At the PBEsol level, Al3NiNb2 (space group P6_3/mmc, #194) shows an average DOS within approximately ±0.4 eV of the Fermi level of 0.485 states/eV per atom, a G_H of 113.3 GPa, a VRH-averaged elastic modulus E of 277.4 GPa, a c11 of 316.8 GPa, a c12 of 70.63 GPa and a c13 of 106.0 GPa.
At the HSE06 level, neutral Ge on the Si site (GeSi) in Sn3Ge7Si2 (space group C2, #5) (36-site supercell) shows an average DOS within approximately ±0.4 eV of the Fermi level of 0.021 states/eV per atom.
At the AM05 level, a neutral La interstitial in La5Zn2Sn (space group I4/mcm) (32-atom cell) shows an average DOS within approximately ±0.4 eV of the Fermi level of 1.089 states/eV per atom.
According to HSE06, substitutional Zn on the Ga site (ZnGa) in Ga2Au2Y (space group I4/mmm, #139) (substitution level 1/10) has an average DOS within approximately ±0.4 eV of the Fermi level of 0.403 states/eV per atom.
According to HISS, substitutional P on the C site (PC) (next to 6 Ti) in ordered Zr0.5Ti1.5C (space group P-3m1, #164) (substitution level 1/12) has an average DOS within approximately ±0.4 eV of the Fermi level of 0.418 states/eV per atom.
According to LDA, zinc replacing boron (next to 1 C) in B6C (space group R-3m, No. 166) (1 of 48 replaced) has an average DOS within approximately ±0.4 eV of the Fermi level of 0.134 states/eV per atom.
According to rev-vdW-DF2, a neutral N monovacancy (VN) in La2CaSbN (space group P4/mmm, #123) (40-site supercell) has an average DOS within approximately ±0.4 eV of the Fermi level of 0.709 states/eV per atom.
At the HSE06 level, substitutional In on the Mg site (InMg) (7-fold site) in Zn2PdMg4 (space group R-3m, #166) (substitution level 1/16) shows an average DOS within approximately ±0.4 eV of the Fermi level of 0.289 states/eV per atom.
According to vdW-DF3-opt2, Pt substituting for Au in BaAuCu (space group P-6m2) (1 in 8) (remark: doubtful) has an average DOS within approximately ±0.4 eV of the Fermi level of 0.380 states/eV per atom.
According to r2SCAN+SOC, substitutional Ga on the Sn site (Ga_Sn) in ordered V3Sn0.5Ge0.5 (space group Pm-3, #200) (substitution level 1/4) has an average DOS within approximately ±0.4 eV of the Fermi level of 1.238 states/eV per atom.
According to PBEsol, Sr2Pt3Sn (space group R-3m) has an average DOS within approximately ±0.4 eV of the Fermi level of 0.454 states/eV per atom.
According to PBEsol, WRu2Ga (space group P4/mmm) has an average DOS within approximately ±0.4 eV of the Fermi level of 0.602 states/eV per atom.
According to r2SCAN, substitutional vanadium on the Hf site in PtMoHf2 (space group P4/mmm, #123) (substitution level 1/16) has an average DOS within approximately ±0.4 eV of the Fermi level of 0.614 states/eV per atom.
According to r2SCAN+rVV10, PdFeSb4 (space group P2_1/c, #14) has an average DOS within approximately ±0.4 eV of the Fermi level of 0.573 states/eV per atom.
According to r2SCAN+SOC, a neutral Rh monovacancy (VRh) in RhLa2Ge (space group Amm2, #38) (24-site supercell) has an average DOS within approximately ±0.4 eV of the Fermi level of 0.706 states/eV per atom.
According to HSE06, neutral vanadium on the Mo site (site 2 of 3) in VMo3Se3Te5 (space group P3m1, #156) (36-site supercell) has an average DOS within approximately ±0.4 eV of the Fermi level of 0.201 states/eV per atom, a spin polarization ratio near the Fermi energy of -8.41 %, a total spin moment m_s of the cell of 3.625 μB and a largest local spin magnetic moment μ_spin of 1.639 μB.
According to HSE03, substitutional C on the N site (CN) in LaN2 (space group I4/mmm, #139) (with 4.17% carbon) (remark: doubtful: the cell isn't fully relaxed) has an average DOS within approximately ±0.4 eV of the Fermi level of 0.390 states/eV per atom.
At the HSE06 level, Al2Co4ScZr (space group P4/mmm, #123) shows an average DOS within approximately ±0.4 eV of the Fermi level of 0.428 states/eV per atom, a spin polarization ratio near the Fermi energy of -25.65 % and a largest local spin magnetic moment μ_spin of 1.676 μB.
At the r2SCAN+D3(BJ)-ATM+SOC level, InZn3Au4 (space group P4/mmm, #123) shows an average DOS within approximately ±0.4 eV of the Fermi level of 0.225 states/eV per atom.
At the r2SCAN+rVV10 level, Mg3Ni4P4 (space group C2/m) shows an average DOS within approximately ±0.4 eV of the Fermi level of 0.395 states/eV per atom.
At the rVV10 level, SnMo2Se6 (space group Cm, #8) shows an average DOS within approximately ±0.4 eV of the Fermi level of 0.399 states/eV per atom.
At the HSE06 level, AgCu5Ti4 (space group Cmmm, #65) shows an average DOS within approximately ±0.4 eV of the Fermi level of 0.427 states/eV per atom, a spin polarization ratio near the Fermi energy of -9.32 % and a largest local spin magnetic moment μ_spin of 0.683 μB.
At the HSE12s level, Sb substituting for Ge (site 1 of 2) in Y8Ge5Te (space group I-4) (1 in 10) shows an average DOS within approximately ±0.4 eV of the Fermi level of 0.673 states/eV per atom.
At the LDA level, the neutral O self-interstitial (O_i) in Sc2LaO4 (space group Fd-3m, #227) (56-site supercell) shows an average DOS within approximately ±0.4 eV of the Fermi level of 0.233 states/eV per atom.
According to r2SCAN+SOC, Zr substituting for Hf in Heusler HfNi2Al (space group Fm-3m) (1 in 8) has an average DOS within approximately ±0.4 eV of the Fermi level of 0.649 states/eV per atom.
According to PBEsol, Pd substituting for Ni (site 2 of 2) in MgNi2AsO6 (space group R3) (1 in 8) has an average DOS within approximately ±0.4 eV of the Fermi level of 0.232 states/eV per atom, a spin polarization ratio near the Fermi energy of 49.69 %, a total spin moment m_s of the cell of 11.99 μB and a largest local spin magnetic moment μ_spin of 1.386 μB.
At the r2SCAN+D3(BJ) level, substitutional Se on the S site (SeS) (site 4 of 7) in ZrHf3S7Te (space group P3m1, #156) (substitution level 1/28) shows an average DOS within approximately ±0.4 eV of the Fermi level of 0.160 states/eV per atom.
At the r2SCAN+SOC level, Ta3ZnC2 (space group P63/mmc) shows an average DOS within approximately ±0.4 eV of the Fermi level of 0.371 states/eV per atom.
According to r2SCAN+SOC, a neutral Ta monovacancy (VTa) (11-fold site) in ordered Ta5Ge2.5Si0.5 (space group F222, #22) (32-site supercell) has an average DOS within approximately ±0.4 eV of the Fermi level of 0.309 states/eV per atom.
According to GFN1-xTB (tight binding), NbSe2 (space group P-6m2, #187) has an average DOS within approximately ±0.4 eV of the Fermi level of 1.120 states/eV per atom.
According to AM05, Al4Rh2Ru4TiTa (space group I4mm, #107) has an average DOS within approximately ±0.4 eV of the Fermi level of 0.353 states/eV per atom.
At the PBEsol level, substitutional Co on the Fe site (CoFe) in Ni5PdPtFe (space group P4/mmm, #123) (substitution level 1/4) shows an average DOS within approximately ±0.4 eV of the Fermi level of 1.216 states/eV per atom, a spin polarization ratio near the Fermi energy of -47.63 %, a total spin moment m_s of the cell of 25 μB and a largest local spin magnetic moment μ_spin of 2.869 μB.